According to r2SCAN+rVV10, Cl substituting for F in Rb2NbF6 (P-3m1) (1 in 18) has a substitution energy E_sub of 2.3 eV.
According to N12, chromium replacing scandium in yttrium scandate (Pnma, no. 62) (1 in 8) (remark: doubtful: it includes the strain energy of another functional's geometry) has a substitution energy E_sub of 3.9 eV.
According to rev-vdW-DF2, lanthanum replacing calcium in Ca₂Zn₇Al (P4̄m2, no. 115) (1 in 8) (remark: doubtful: it includes the strain energy of another functional's geometry) has a substitution energy E_sub of -0.5 eV.
At the r2SCAN level, Fe substituting for Pd in PdAl2 (Fm-3m) (1 in 16) (remark: doubtful) shows a substitution energy E_sub of 2.5 eV.
According to PBEsol, Br substituting for N in MoN (P3m1) (1 in 18) has a substitution energy E_sub of 6.2 eV.
At the r2SCAN level, fluorine replacing oxygen (next to 3 Mg and 1 Zn) in ordered Mg₀.₅Zn₀.₅O (Pmc2₁, no. 26) (1 in 16) shows a substitution energy E_sub of 0.7 eV.
At the r2SCAN+SOC level, Na substituting for Sr in SrMg2InSn (I4mm) (1 in 9) (remark: doubtful: it includes the strain energy of another functional's geometry) shows a substitution energy E_sub of 1.4 eV.
According to r2SCAN+SOC, tin replacing indium in indium bismuthide (P6̄m2, no. 187) (1 in 18) (remark: doubtful) has a substitution energy E_sub of 0.3 eV.
At the HSE06 level, lutetium replacing yttrium in YIr₂GaSi (P4/nmm, no. 129) (1 in 8) shows a substitution energy E_sub of 0.0 eV.
At the HSE06 level, cadmium replacing aluminum (13-fold site) in Co₃CuAl₄ (P4/mmm, no. 123) (1 in 16) (remark: doubtful: it includes the strain energy of another functional's geometry) shows a substitution energy E_sub of 1.6 eV.
At the rev-vdW-DF2 level, Zn substituting for Ga (site 2 of 2) in Ga4Al3Sb7 (R3) (1 in 8) (remark: doubtful: it includes the strain energy of another functional's geometry) shows a substitution energy E_sub of 0.5 eV.
At the AM05 level, germanium replacing silicon in SrZnSi (P6₃/mmc, no. 194) (1 in 8) (remark: doubtful: it includes the strain energy of another functional's geometry) shows a substitution energy E_sub of -0.3 eV.